DFT results

compound; system; method; remark; Hf 4f7/2 BE (vs. E_vac of the adsorbate-free surface, one-point calibration to experiment) [eV]
HfO2(-111) (monoclinic, fluorinated, F coverage 18.3 nm⁻²); "surface Hf atom (bonded to 4 F and 4 O; 2.2 Å below the adsorbate-free surface's top heavy atom) beside intact adsorbed SiHMe3, θ = 0.76 nm⁻²"; PBEsol ΔSCF on r2SCAN+rVV10 geometries; "its lab check passed, but had no case like this; the surface is metastable, as it has a lower form; its calibration, in a metal, may not carry over; a bond of the surface opens; less sure for a transition metal in a compound"; 24.23